Eu3Pd4Ge2Si2 (space group Immm)
functional: PBE+U
formation energy per atom: -0.7 eV per atom

silver indium telluride (space group R3m)
functional: DFT-LDA
remark: doubtful: it includes the strain energy of another functional's geometry
formation energy per atom: 0.0 eV per atom
experimental value: AgInTe2 (I-42d): formation enthalpy -123 kJ/mol, or -0.3187 eV/atom

Ba2TiMoO6 (space group P4/mmm)
functional: DFT (PBE)
remark: doubtful: it includes the strain energy of another functional's geometry
formation energy per atom: -2.7 eV per atom

pentatitanium trisilicide (space group I4/mcm)
functional: rev-vdW-DF2
remark: doubtful: it includes the strain energy of another functional's geometry
formation energy per atom: -0.7 eV per atom
experimental value: Ti5Si3 (hexagonal, P63/mcm): formation enthalpy -579 kJ/mol

NbRu (space group P4/mmm)
functional: r2SCAN meta-GGA
remark: doubtful: it includes the strain energy of another functional's geometry
formation energy per atom: -0.2 eV per atom

YSc4AlN6 (space group P4mm)
functional: DFT (PBEsol)
formation energy per atom: -1.8 eV per atom

HfZr (space group Pm-3m)
functional: SevenNet-l3i5 (machine-learned potential)
formation energy per atom: 0.1 eV per atom

MnFeCo6 (space group P4/mmm)
functional: DFT-LDA
remark: doubtful: it includes the strain energy of another functional's geometry
formation energy per atom: 0.0 eV per atom

Co2Ni3Si10 (space group I4/mmm)
functional: BLYP
formation energy per atom: -0.2 eV per atom

Li2RhIn (space group F-43m)
functional: rev-vdW-DF2
formation energy per atom: -0.3 eV per atom

MoNbCo4 (space group F-43m)
functional: MACE-MPA-0 (machine-learned potential)
formation energy per atom: -0.1 eV per atom

Ti4H5 (space group P-42m)
functional: DFT (PBEsol)
remark: doubtful: it includes the strain energy of another functional's geometry
formation energy per atom: -0.5 eV per atom

Rb4MnCu3F12 (space group Amm2)
functional: PBE+U
formation energy per atom: -2.5 eV per atom

CsPbCl2Br perovskite (space group P4/mmm)
functional: DFT (PBE)
formation energy per atom: -1.5 eV per atom

Y2ScInN4 (space group C2/m)
functional: PET-MAD-S 1.6 (machine-learned potential)
formation energy per atom: -1.5 eV per atom

Cu2PbSnTe4 (space group I-4)
functional: PET-OMAD-S (machine-learned potential)
formation energy per atom: 0.0 eV per atom

CdTaSbO6 (space group F-43m)
functional: DFT (PBEsol)
formation energy per atom: -1.8 eV per atom

VNiSi (space group F-43m)
functional: LAK
formation energy per atom: -0.3 eV per atom

PbTiO2Te (space group I4mm)
functional: DFT (PBEsol)
formation energy per atom: -1.6 eV per atom

lead metastannate (space group P4mm)
functional: DFT (PBEsol)
formation energy per atom: -1.5 eV per atom

iron diantimonide (space group Pnnm)
functional: PET-OMat-S (machine-learned potential)
formation energy per atom: 0.0 eV per atom
experimental value: formation enthalpy -15.1 kJ/mol, or -0.0522 eV/atom (298 K)

CoCu (space group Cm)
functional: DFT (PBE)
formation energy per atom: 0.1 eV per atom

Pt4SiGe3 (space group Pm)
functional: DFT-LDA
remark: doubtful: it includes the strain energy of another functional's geometry
formation energy per atom: -0.5 eV per atom

Cu2CdSnO4 (space group P-3m1)
functional: MACE-MPA-0 (machine-learned potential)
formation energy per atom: -1.0 eV per atom

MgNiSe2 (space group Cm)
functional: PET-OMat-S (machine-learned potential)
formation energy per atom: -0.6 eV per atom

WNbS2Te2 (space group P-6m2)
functional: r2SCAN meta-GGA
remark: doubtful: it includes the strain energy of another functional's geometry
formation energy per atom: -0.6 eV per atom

Hf3ZrN4 (space group C2/c)
functional: DFT (PBEsol)
formation energy per atom: -2.0 eV per atom

TaO2Br (space group P4/mmm)
functional: DFT (PBEsol)
formation energy per atom: -2.1 eV per atom

TiWNb3Ru5 (space group Pm)
functional: DFT (PBE)
formation energy per atom: -0.3 eV per atom

Ba2Fe4S3Se3 (space group Amm2)
functional: WC
remark: doubtful
formation energy per atom: -0.9 eV per atom

TiNbO4 (space group P-4m2)
functional: DFT (PBEsol)
formation energy per atom: -2.8 eV per atom

TiTaSi2 (space group P-6m2)
functional: DFT (PBE)
remark: doubtful: it includes the strain energy of another functional's geometry
formation energy per atom: -0.4 eV per atom